Relaxed structures from a DFT study of these cases:
- a regular C-C bond with added 2 H near the interface of SiO2 on the polar faces of 4H-SiC (model 4)
- a regular C-C bond near the interface of SiO2 on the polar faces of 4H-SiC (model 4)

They can include metastable forms and reference structures, such as a clean host or a free molecule. Learned potentials proposed many of the starting structures, and made any amorphous part.

A periodic cell (C92H10O62Si118, charge +2), relaxed in r2SCAN:
282
Lattice="11.0972 0 0 -0.4268 11.089 0 -0.2095 -0.4619 25.8273" pbc="T T T"
C 8.887 4.119 0.642
C 10.218 9.211 0.55
C 1.649 0.391 0.71
C 9.742 1.121 0.718
C 6.714 1.915 0.686
C 0.765 3.328 0.709
C 7.18 9.961 0.681
C 4.183 10.663 0.743
C 3.772 2.572 0.832
C 5.923 4.714 0.812
C 2.95 5.532 0.777
C -0.039 6.278 0.761
C 8.05 7.029 0.791
C 5.074 7.734 0.829
C 2.185 8.558 0.766
Si 6.319 0.149 1.251
Si 0.356 1.606 1.341
Si 8.455 2.37 1.292
Si 10.597 4.567 1.336
Si 1.684 6.786 1.302
Si 9.774 7.518 1.305
Si 0.808 9.745 1.307
Si 8.925 10.456 1.251
Si 3.352 0.839 1.374
Si 2.482 3.816 1.351
Si 7.631 5.302 1.369
Si 4.648 6.004 1.361
Si 6.775 8.236 1.379
Si 5.448 3.055 1.515
Si 3.845 8.968 1.513
C 6.357 0.125 3.198
C 0.371 1.598 3.237
C 8.478 2.348 3.213
C 10.609 4.557 3.238
C 1.668 6.788 3.224
C 9.772 7.522 3.221
C 0.801 9.723 3.219
C 8.92 10.459 3.184
C 3.361 0.844 3.269
C 2.496 3.812 3.257
C 7.631 5.293 3.266
C 4.661 6.015 3.269
C 6.783 8.254 3.269
C 5.484 3.058 3.353
C 3.816 8.983 3.353
Si 9.758 1.102 3.834
Si -0.046 6.29 3.845
Si 10.191 9.237 3.846
Si 7.211 9.983 3.842
Si 1.648 0.36 3.862
Si 6.788 1.831 3.878
Si 3.765 2.573 3.906
Si 0.79 3.324 3.865
Si 8.911 4.061 3.868
Si 5.931 4.797 3.908
Si 2.937 5.54 3.862
Si 8.07 7.023 3.869
Si 5.093 7.739 3.912
Si 2.082 8.496 3.88
Si 4.236 10.724 3.889
C 9.761 1.1 5.747
C 1.652 0.362 5.762
C 6.789 1.836 5.775
C 3.781 2.578 5.789
C 0.794 3.321 5.763
C 8.914 4.056 5.769
C 5.933 4.799 5.793
C 2.935 5.542 5.761
C -0.049 6.282 5.752
C 8.068 7.018 5.771
C 5.085 7.749 5.796
C 2.079 8.499 5.773
C 10.192 9.239 5.753
C 7.212 9.981 5.753
C 4.231 10.722 5.779
Si 8.064 0.608 6.394
Si 5.079 1.353 6.401
Si 2.072 2.091 6.391
Si 10.189 2.822 6.388
Si 7.213 3.562 6.401
Si 4.216 4.309 6.388
Si 1.226 5.048 6.378
Si 9.345 5.783 6.387
Si 6.364 6.522 6.409
Si 3.365 7.264 6.39
Si 0.372 8.006 6.387
Si 8.488 8.746 6.385
Si 5.509 9.486 6.396
Si 2.515 10.226 6.387
Si 10.615 10.962 6.382
C -0.052 -0.124 8.296
C 8.061 0.609 8.304
C 5.081 1.351 8.302
C 2.077 2.096 8.291
C 10.191 2.82 8.304
C 7.214 3.563 8.309
C 4.219 4.306 8.282
C 1.226 5.047 8.283
C 9.344 5.781 8.3
C 6.362 6.521 8.312
C 3.368 7.262 8.291
C 0.374 8.006 8.302
C 8.489 8.745 8.302
C 5.509 9.485 8.305
C 2.518 10.226 8.291
Si 1.662 0.371 8.897
Si 9.76 1.096 8.927
Si 6.785 1.842 8.926
Si 3.792 2.581 8.887
Si 0.798 3.328 8.909
Si 8.922 4.056 8.922
Si 5.923 4.79 8.902
Si 2.937 5.531 8.887
Si -0.047 6.274 8.903
Si 8.068 7.017 8.912
Si 5.076 7.758 8.904
Si 2.092 8.499 8.896
Si 10.194 9.245 8.911
Si 7.214 9.979 8.924
Si 4.225 10.717 8.917
C 1.668 0.379 10.788
C 9.754 1.094 10.845
C 6.786 1.845 10.838
C 3.792 2.575 10.77
C 0.796 3.332 10.819
C 8.923 4.06 10.842
C 5.912 4.783 10.8
C 2.937 5.518 10.779
C -0.04 6.276 10.819
C 8.071 7.015 10.832
C 5.078 7.754 10.803
C 2.101 8.495 10.796
C 10.203 9.25 10.834
C 7.214 9.98 10.839
C 4.227 10.717 10.826
Si 3.375 0.878 11.426
Si 0.374 1.598 11.414
Si 5.47 3.051 11.427
Si 2.525 3.782 11.415
Si 7.613 5.272 11.411
Si 4.63 6.026 11.388
Si 1.686 6.763 11.392
Si 9.792 7.519 11.4
Si 6.779 8.258 11.43
Si 3.806 8.988 11.436
Si 0.841 9.748 11.397
Si 6.359 0.123 11.464
Si 8.488 2.341 11.479
Si 10.624 4.558 11.474
Si 8.906 10.463 11.491
C 0.357 1.595 13.277
C 2.631 3.661 13.323
C 7.538 5.234 13.304
C 4.599 6.023 13.286
C 1.713 6.736 13.284
C 9.688 7.481 13.325
C 6.759 8.253 13.327
C 0.89 9.77 13.29
C 6.361 0.128 13.373
C 3.409 1.025 13.35
C 8.465 2.354 13.413
C 5.303 2.996 13.368
C 3.816 9 13.354
C 10.633 4.565 13.5
C 8.897 10.441 13.529
C 3.773 2.561 13.79
Si 5.794 4.743 13.825
Si 7.964 6.968 13.848
Si 1.688 0.432 13.905
Si 2.935 5.441 13.906
Si 0.029 6.336 13.861
Si 5.082 7.718 13.906
Si 10.312 9.252 13.853
Si 4.21 10.761 13.946
Si 9.783 1.127 14.009
Si 6.739 1.849 13.995
Si 0.868 3.26 13.97
Si 8.837 4.085 14.042
Si 2.118 8.482 13.953
Si 7.118 9.945 14.079
H 3.748 2.568 14.884
C 10.513 7.75 14.879
H 2.095 8.454 15.432
O 1.504 0.472 15.546
O 2.829 5.379 15.534
O 8.057 6.879 15.48
O 5.307 7.472 15.537
O 10.05 1.214 15.64
O 6.907 1.944 15.628
O 0.87 3.034 15.614
O 5.555 4.853 15.583
O 4.222 10.639 15.584
O 8.523 4.307 15.67
H 9.8 7.624 15.676
O 6.742 9.887 15.708
Si 0.46 1.555 16.201
H 5.595 4.024 16.168
Si 8.31 5.676 16.546
Si 5.506 6.297 16.61
Si 5.406 10.231 16.621
Si 2.79 5.498 17.145
Si 6.69 1.872 17.228
O 5.506 3.015 17.427
O 9.659 5.779 17.395
O 6.896 5.916 17.39
O 1.31 6.077 17.452
O 4.181 6.319 17.511
O 6.113 0.423 17.564
O 4.885 9.175 17.746
O 0.548 1.499 17.778
O 3.15 4.127 17.93
O 7.953 2.046 18.218
Si -0.124 6.225 18.235
O -0.429 7.786 18.531
Si 4.447 3.443 18.642
O 10.492 10.4 19.123
Si 0.229 0.888 19.24
Si 4.57 9.565 19.318
O 3.836 2.174 19.353
O 3.91 -0.338 19.47
O -0.029 5.243 19.532
Si -0.043 8.957 19.593
O 5.388 4.291 19.654
O 1.563 8.97 19.684
O 10.088 1.78 19.806
Si 8.471 1.973 19.79
O 5.952 9.947 19.996
O 1.598 0.961 20.1
O 4.008 8.284 20.132
Si 3.218 0.937 20.168
O 2.189 6.435 20.159
O 7.913 3.392 20.378
Si 2.495 7.983 20.57
O 7.902 0.758 20.7
Si 1.029 5.438 20.738
Si 6.433 3.894 20.863
O 8.265 9.296 20.928
O 10.572 8.484 21.062
Si 7.051 10.332 21.083
O 1.769 4.141 21.374
O 5.799 2.599 21.575
O 3.657 1.095 21.722
O 8.561 6.759 21.706
Si 9.152 8.264 21.791
O 6.528 5.156 21.854
O 0.36 6.174 22.011
O 2.12 8.195 22.143
Si 4.569 2.167 22.513
O 6.54 10.069 22.597
Si 7.485 6.112 22.743
O 3.772 3.517 22.908
Si 2.422 4.367 22.872
Si 1.371 7.02 22.998
O 2.598 5.951 23.249
O 6.633 7.379 23.372
O 9.192 8.566 23.394
Si 6.243 8.944 23.737
O 5.197 1.552 23.878
O 8.233 5.172 23.872
O 4.636 9.029 23.948
O 7.649 2.551 24.041
O 2.974 -0.344 24.138
O 1.005 1.437 24.106
O 10.12 3.25 24.089
O 1.467 3.934 24.073
O -0.017 10.065 24.071
O 0.335 7.471 24.155
Si 10.379 8.683 24.508
Si 8.651 3.731 24.571
Si 1.477 0.007 24.678
Si 0.473 2.848 24.688
Si 6.269 2.278 24.859
Si 3.467 9.626 24.878
O 7.041 9.463 25.052
O 5.739 3.837 25.22
O 2.453 8.33 25.204
H 9.541 0.67 25.445
H 2.778 5.078 25.513
H -0.252 5.8 25.493
H 7.802 6.567 25.526
H 3.628 2.122 25.565
H 4.804 7.278 25.563

A periodic cell (C92H10O62Si118, charge +1, net moment 1 μB), relaxed in r2SCAN:
282
Lattice="11.0972 0 0 -0.4268 11.089 0 -0.2095 -0.4619 25.8273" pbc="T T T"
C 8.882 4.122 0.639
C 10.208 9.217 0.562
C 1.642 0.394 0.709
C 9.735 1.123 0.719
C 6.71 1.915 0.685
C 0.757 3.328 0.713
C 7.172 9.961 0.687
C 4.177 10.666 0.738
C 3.766 2.574 0.828
C 5.92 4.714 0.808
C 2.945 5.534 0.78
C -0.046 6.279 0.762
C 8.044 7.031 0.787
C 5.07 7.736 0.824
C 2.18 8.56 0.762
Si 6.313 0.15 1.255
Si 0.348 1.607 1.346
Si 8.449 2.372 1.296
Si 10.59 4.569 1.342
Si 1.678 6.787 1.305
Si 9.767 7.52 1.311
Si 0.803 9.748 1.311
Si 8.916 10.46 1.261
Si 3.346 0.842 1.375
Si 2.477 3.817 1.356
Si 7.626 5.304 1.371
Si 4.644 6.005 1.362
Si 6.769 8.236 1.383
Si 5.443 3.055 1.514
Si 3.84 8.97 1.511
C 6.35 0.128 3.196
C 0.364 1.599 3.235
C 8.471 2.349 3.211
C 10.602 4.558 3.237
C 1.663 6.79 3.221
C 9.765 7.524 3.219
C 0.797 9.726 3.216
C 8.912 10.462 3.184
C 3.355 0.846 3.265
C 5.478 3.059 3.349
C 2.49 3.812 3.256
C 7.625 5.294 3.262
C 4.657 6.017 3.265
C 6.777 8.255 3.267
C 3.811 8.986 3.347
Si 9.751 1.104 3.84
Si -0.052 6.291 3.846
Si 10.185 9.24 3.848
Si 7.204 9.985 3.846
Si 1.643 0.363 3.866
Si 6.78 1.832 3.884
Si 3.76 2.573 3.91
Si 0.783 3.325 3.869
Si 8.904 4.062 3.871
Si 5.926 4.798 3.91
Si 2.933 5.542 3.864
Si 8.062 7.024 3.872
Si 5.087 7.742 3.913
Si 2.077 8.499 3.881
Si 4.23 10.727 3.893
C 9.754 1.103 5.744
C -0.056 6.284 5.742
C 10.186 9.244 5.745
C 7.204 9.984 5.749
C 1.649 0.367 5.757
C 6.782 1.836 5.777
C 3.777 2.578 5.786
C 0.788 3.321 5.757
C 8.906 4.055 5.762
C 5.927 4.798 5.787
C 2.932 5.543 5.754
C 8.057 7.019 5.763
C 5.078 7.753 5.787
C 2.074 8.504 5.765
C 4.227 10.725 5.778
Si 8.059 0.608 6.402
Si 5.072 1.353 6.416
Si 2.07 2.096 6.397
Si 10.182 2.824 6.394
Si 7.206 3.562 6.408
Si 4.211 4.306 6.393
Si 1.221 5.048 6.373
Si 9.335 5.782 6.381
Si 6.35 6.521 6.408
Si 3.36 7.267 6.388
Si 0.366 8.009 6.381
Si 8.481 8.748 6.382
Si 5.504 9.487 6.402
Si 2.512 10.232 6.389
Si 10.611 10.968 6.382
C -0.051 -0.114 8.284
C 8.06 0.607 8.306
C 5.074 1.351 8.318
C 2.076 2.107 8.29
C 10.182 2.822 8.302
C 7.207 3.56 8.31
C 4.215 4.302 8.279
C 1.222 5.048 8.263
C 9.329 5.779 8.278
C 6.339 6.518 8.298
C 3.361 7.269 8.278
C 0.368 8.011 8.28
C 8.481 8.744 8.283
C 5.506 9.486 8.306
C 2.517 10.236 8.283
Si 1.665 0.385 8.897
Si 9.76 1.096 8.936
Si 6.784 1.838 8.943
Si 3.786 2.587 8.92
Si 0.79 3.335 8.912
Si 8.913 4.06 8.93
Si 5.916 4.786 8.914
Si 2.934 5.533 8.878
Si -0.059 6.272 8.878
Si 8.044 7.011 8.893
Si 5.065 7.761 8.914
Si 2.086 8.509 8.884
Si 10.187 9.253 8.893
Si 7.216 9.975 8.933
Si 4.223 10.711 8.936
C 2.934 5.529 10.745
C 1.68 0.401 10.781
C 6.79 1.833 10.844
C 3.784 2.589 10.81
C 0.782 3.343 10.81
C 8.91 4.066 10.845
C 5.906 4.773 10.808
C -0.059 6.276 10.759
C 8.037 7.005 10.771
C 5.065 7.759 10.815
C 2.087 8.513 10.765
C 10.197 9.259 10.782
C 7.224 9.97 10.843
C 4.23 10.7 10.846
C 9.762 1.091 10.855
Si 1.658 6.774 11.325
Si 9.756 7.518 11.328
Si 3.398 0.879 11.449
Si 0.382 1.615 11.409
Si 7.597 5.282 11.429
Si 4.625 6.021 11.382
Si 6.782 8.246 11.432
Si 0.822 9.769 11.364
Si 6.372 0.105 11.482
Si 8.494 2.341 11.487
Si 5.477 3.039 11.463
Si 2.498 3.819 11.459
Si 10.61 4.589 11.475
Si 3.772 8.972 11.471
Si 8.926 10.445 11.509
C 1.652 6.815 13.168
C 9.732 7.534 13.154
C 0.86 9.856 13.22
C 0.387 1.645 13.294
C 2.391 3.922 13.286
C 7.52 5.263 13.328
C 4.587 6.014 13.27
C 6.786 8.229 13.332
C 6.394 0.084 13.388
C 3.508 0.938 13.379
C 8.516 2.346 13.414
C 5.417 2.924 13.394
C 10.56 4.644 13.522
C 3.76 8.935 13.452
C 8.948 10.418 13.568
Si 2.866 5.554 13.713
Si 0.804 3.379 13.821
Si 8.089 7.001 13.835
Si 1.736 0.464 13.868
Si 5.763 4.722 13.919
Si -0.029 6.505 13.903
Si 5.098 7.685 13.924
Si 1.915 8.491 13.919
Si 10.366 9.121 13.932
Si 9.813 1.115 13.987
Si 6.817 1.809 14.014
C 4.205 2.174 13.967
Si 8.817 4.112 14.03
Si 4.249 10.675 13.982
Si 7.167 9.913 14.077
H 3.989 2.383 15.01
C 0.422 8.011 15.173
O 8.448 6.955 15.449
O 1.563 0.487 15.538
O 10.082 1.254 15.64
O 7.006 1.866 15.645
O 5.505 4.873 15.556
O 2.586 5.752 15.563
H 1.817 6.383 15.573
O 5.355 7.481 15.554
O 4.278 10.583 15.627
O 0.906 3.046 15.686
O 8.577 4.318 15.67
O 6.801 9.814 15.71
H 1.75 3.34 16.07
Si 0.466 1.444 16.227
H 0.338 8.121 16.251
Si 8.45 5.718 16.498
Si 5.597 6.195 16.513
Si 5.479 10.152 16.631
Si 6.753 1.791 17.23
Si 2.898 5.583 17.27
O 7.024 5.982 17.287
O 9.776 5.711 17.421
O 5.515 2.784 17.545
O 4.307 6.311 17.528
O 6.282 0.304 17.586
O 1.418 6.109 17.643
O 3.212 4.076 17.734
O 0.59 1.449 17.802
O 4.882 9.151 17.785
O 8.031 2.009 18.212
Si -0.093 6.215 18.319
Si 4.467 3.377 18.599
O -0.42 7.769 18.613
O 10.469 10.387 19.152
Si 0.223 0.869 19.281
Si 4.575 9.608 19.327
O 3.65 2.287 19.413
O 3.931 -0.265 19.452
O 5.357 4.293 19.612
O 0.003 5.236 19.613
Si -0.047 8.961 19.653
O 1.559 8.994 19.744
O 10.111 1.797 19.828
Si 8.485 1.977 19.785
O 5.944 9.989 20.034
O 1.572 0.911 20.163
Si 3.194 0.963 20.192
O 2.223 6.463 20.24
O 4.002 8.355 20.189
O 7.897 3.396 20.35
Si 2.505 8.022 20.636
O 7.938 0.771 20.729
Si 6.414 3.906 20.816
Si 1.061 5.458 20.81
O 8.26 9.294 20.946
O 10.575 8.505 21.126
Si 7.06 10.352 21.103
O 1.801 4.157 21.425
O 5.782 2.613 21.543
O 3.654 1.107 21.741
O 8.565 6.76 21.715
O 6.517 5.168 21.813
Si 9.14 8.269 21.822
O 0.382 6.192 22.073
O 2.127 8.221 22.209
Si 4.58 2.18 22.514
O 6.555 10.086 22.619
Si 7.467 6.109 22.728
O 3.804 3.534 22.944
Si 2.452 4.381 22.921
Si 1.387 7.041 23.065
O 2.614 5.965 23.309
O 6.616 7.382 23.352
O 9.17 8.56 23.425
Si 6.237 8.947 23.739
O 5.218 1.551 23.866
O 8.205 5.166 23.859
O 4.629 9.041 23.939
O 7.659 2.544 24.042
O 2.96 -0.34 24.137
O 0.982 1.438 24.105
O 10.126 3.282 24.085
O 1.487 3.926 24.103
O -0.033 10.067 24.074
O 0.321 7.48 24.197
Si 10.362 8.692 24.532
Si 8.648 3.736 24.571
Si 1.463 0.01 24.681
Si 0.468 2.852 24.697
Si 6.277 2.276 24.861
Si 3.46 9.633 24.875
O 7.033 9.449 25.058
O 5.745 3.836 25.215
O 2.451 8.33 25.195
H 9.533 0.669 25.446
H 2.774 5.082 25.518
H -0.261 5.798 25.495
H 7.796 6.571 25.523
H 3.621 2.125 25.561
H 4.802 7.279 25.559

A periodic cell (C92H10O62Si118, charge +1, net moment 1 μB), relaxed in r2SCAN:
282
Lattice="11.0972 0 0 -0.4268 11.089 0 -0.2095 -0.4619 25.8273" pbc="T T T"
C 8.881 4.123 0.642
C 10.206 9.216 0.56
C 1.64 0.394 0.709
C 9.734 1.124 0.719
C 6.71 1.917 0.687
C 0.757 3.33 0.711
C 7.171 9.963 0.687
C 4.176 10.666 0.738
C 3.765 2.575 0.828
C 5.918 4.716 0.809
C 2.943 5.535 0.779
C -0.048 6.28 0.764
C 8.042 7.033 0.789
C 5.067 7.737 0.824
C 2.177 8.562 0.762
Si 6.311 0.152 1.256
Si 0.347 1.609 1.345
Si 8.448 2.373 1.298
Si 10.59 4.57 1.343
Si 1.676 6.788 1.305
Si 9.765 7.521 1.312
Si 0.8 9.748 1.312
Si 8.915 10.461 1.26
Si 3.345 0.843 1.375
Si 2.476 3.818 1.356
Si 7.624 5.306 1.372
Si 4.641 6.007 1.362
Si 6.767 8.238 1.383
Si 5.442 3.057 1.516
Si 3.838 8.972 1.512
C 6.348 0.129 3.196
C 0.362 1.6 3.235
C 8.469 2.351 3.213
C 10.601 4.559 3.237
C 1.661 6.792 3.221
C 9.763 7.526 3.22
C 0.794 9.727 3.216
C 8.91 10.463 3.184
C 3.353 0.848 3.266
C 2.489 3.814 3.256
C 7.623 5.296 3.263
C 4.655 6.018 3.265
C 6.775 8.257 3.267
C 3.808 8.987 3.347
C 5.476 3.061 3.35
Si 9.749 1.105 3.84
Si -0.054 6.293 3.847
Si 10.183 9.241 3.849
Si 7.201 9.987 3.847
Si 1.641 0.364 3.866
Si 6.779 1.834 3.885
Si 3.758 2.575 3.91
Si 0.782 3.326 3.869
Si 8.902 4.064 3.872
Si 5.924 4.8 3.91
Si 2.931 5.543 3.864
Si 8.06 7.026 3.873
Si 5.085 7.744 3.913
Si 2.074 8.5 3.882
Si 4.228 10.728 3.894
C 9.752 1.104 5.743
C -0.059 6.286 5.743
C 10.184 9.245 5.746
C 7.202 9.985 5.75
C 1.646 0.368 5.758
C 6.78 1.838 5.777
C 3.775 2.579 5.787
C 0.785 3.322 5.757
C 8.903 4.058 5.763
C 5.925 4.8 5.788
C 2.93 5.545 5.754
C 8.055 7.021 5.765
C 5.075 7.755 5.788
C 2.072 8.505 5.766
C 4.224 10.726 5.779
Si 8.057 0.61 6.402
Si 5.07 1.355 6.415
Si 2.067 2.098 6.396
Si 10.179 2.826 6.392
Si 7.204 3.565 6.409
Si 4.209 4.31 6.394
Si 1.219 5.05 6.375
Si 9.334 5.784 6.384
Si 6.348 6.523 6.41
Si 3.358 7.269 6.39
Si 0.364 8.011 6.384
Si 8.478 8.75 6.383
Si 5.502 9.488 6.403
Si 2.509 10.232 6.39
Si 10.608 10.969 6.381
C -0.055 -0.113 8.283
C 8.057 0.609 8.306
C 5.072 1.352 8.317
C 2.073 2.108 8.287
C 10.178 2.823 8.298
C 7.204 3.564 8.311
C 4.213 4.307 8.278
C 1.219 5.05 8.263
C 9.329 5.782 8.281
C 6.337 6.521 8.3
C 3.358 7.271 8.279
C 0.365 8.012 8.284
C 8.478 8.747 8.284
C 5.503 9.486 8.308
C 2.513 10.235 8.287
Si 1.661 0.387 8.893
Si 9.757 1.1 8.934
Si 6.782 1.841 8.941
Si 3.783 2.592 8.915
Si 0.784 3.337 8.91
Si 8.911 4.061 8.931
Si 5.912 4.79 8.917
Si 2.93 5.537 8.882
Si -0.058 6.274 8.887
Si 8.044 7.013 8.894
Si 5.061 7.76 8.917
Si 2.083 8.506 8.891
Si 10.185 9.254 8.895
Si 7.213 9.976 8.931
Si 4.22 10.711 8.932
C 2.931 5.533 10.743
C 1.674 0.402 10.777
C 6.789 1.839 10.846
C 3.783 2.596 10.8
C 0.774 3.344 10.8
C 8.91 4.067 10.844
C 5.903 4.779 10.81
C -0.055 6.279 10.768
C 8.037 7.01 10.771
C 5.06 7.757 10.821
C 2.082 8.508 10.776
C 10.194 9.261 10.784
C 7.22 9.973 10.843
C 4.225 10.702 10.849
C 9.757 1.094 10.855
Si 9.759 7.519 11.337
Si 3.388 0.892 11.423
Si 0.379 1.621 11.403
Si 7.598 5.285 11.426
Si 4.611 6.017 11.404
Si 1.663 6.765 11.361
Si 6.778 8.243 11.429
Si 0.818 9.768 11.367
Si 6.372 0.113 11.465
Si 8.495 2.347 11.49
Si 5.473 3.048 11.459
Si 2.489 3.829 11.451
Si 10.61 4.594 11.483
Si 3.766 8.964 11.466
Si 8.924 10.449 11.506
C 1.667 6.797 13.204
C 9.738 7.537 13.16
C 0.856 9.857 13.222
C 0.383 1.645 13.292
C 2.389 3.915 13.254
C 7.53 5.269 13.317
C 4.575 6.008 13.284
C 6.782 8.23 13.331
C 6.389 0.095 13.394
C 3.501 0.957 13.363
C 8.518 2.35 13.428
C 5.418 2.935 13.389
C 10.562 4.65 13.525
C 3.758 8.937 13.472
C 8.935 10.426 13.564
Si 1.73 0.467 13.841
Si 0.81 3.388 13.809
Si 8.097 7.003 13.83
Si 4.238 10.685 13.849
C 4.185 2.207 13.95
Si 5.778 4.74 13.914
Si 2.86 5.518 13.862
Si -0.011 6.519 13.943
Si 5.097 7.668 13.933
Si 1.888 8.47 13.947
Si 10.353 9.129 13.947
Si 9.818 1.115 13.991
Si 6.814 1.833 14.015
Si 8.824 4.126 14.035
Si 7.164 9.911 14.046
H 3.937 2.443 14.979
C 0.37 8.057 15.179
O 8.426 6.968 15.448
O 1.655 0.516 15.537
O 2.744 5.454 15.527
O 10.136 1.21 15.642
O 5.61 4.876 15.551
O 5.368 7.496 15.563
O 6.979 1.864 15.654
O 0.899 3.054 15.668
O 8.574 4.33 15.673
O 6.74 9.84 15.692
O 4.231 10.633 15.663
H 3.815 -0.209 16.084
H 1.679 3.48 16.066
Si 0.516 1.458 16.22
H 0.337 8.108 16.261
Si 8.447 5.735 16.505
Si 5.602 6.191 16.517
Si 5.538 10.146 16.712
Si 2.889 5.561 17.129
Si 6.73 1.848 17.24
O 7.031 6.009 17.311
O 9.782 5.734 17.408
O 4.3 6.295 17.497
O 6.237 0.35 17.595
O 5.486 2.821 17.554
O 1.431 6.128 17.57
O 0.643 1.439 17.794
O 3.175 4.109 17.822
O 4.855 9.172 17.807
O 8.011 2.02 18.217
Si -0.048 6.227 18.264
Si 4.439 3.429 18.625
O -0.39 7.781 18.587
O 10.482 10.395 19.146
Si 0.237 0.876 19.272
O 3.913 -0.251 19.433
O 3.682 2.292 19.442
Si 4.56 9.626 19.373
O 5.369 4.309 19.636
O 0.031 5.251 19.57
Si -0.038 8.96 19.638
O 10.118 1.81 19.792
Si 8.492 1.989 19.787
O 1.568 9.012 19.757
O 5.946 10.031 20.024
O 1.574 0.929 20.174
Si 3.194 0.98 20.206
O 2.235 6.479 20.243
O 4.006 8.383 20.24
O 7.907 3.401 20.363
O 7.966 0.773 20.732
Si 2.498 8.028 20.653
Si 6.42 3.906 20.831
Si 1.07 5.463 20.781
O 8.246 9.283 20.937
O 10.567 8.505 21.107
Si 7.068 10.36 21.107
O 1.804 4.161 21.407
O 5.796 2.604 21.55
O 8.564 6.756 21.717
O 3.668 1.088 21.751
O 6.521 5.16 21.839
Si 9.14 8.265 21.813
O 0.379 6.186 22.05
O 2.112 8.225 22.222
Si 4.587 2.177 22.517
O 6.55 10.089 22.616
Si 7.471 6.111 22.738
O 3.802 3.53 22.928
Si 2.448 4.377 22.905
Si 1.373 7.029 23.057
O 2.606 5.96 23.301
O 6.619 7.386 23.356
O 9.172 8.567 23.414
Si 6.236 8.95 23.74
O 5.218 1.552 23.872
O 8.214 5.174 23.872
O 4.627 9.043 23.939
O 7.658 2.55 24.044
O 2.961 -0.336 24.139
O 0.972 1.431 24.105
O 10.125 3.283 24.087
O 1.49 3.915 24.09
O -0.025 10.057 24.072
O 0.309 7.465 24.192
Si 10.36 8.687 24.528
Si 8.65 3.739 24.576
Si 1.462 0.007 24.682
Si 0.468 2.85 24.695
Si 6.279 2.28 24.864
Si 3.457 9.633 24.875
O 7.032 9.457 25.057
O 5.743 3.839 25.216
O 2.443 8.333 25.195
H 9.531 0.672 25.446
H 2.771 5.082 25.516
H -0.264 5.799 25.496
H 7.794 6.572 25.525
H 3.621 2.126 25.562
H 4.799 7.28 25.559
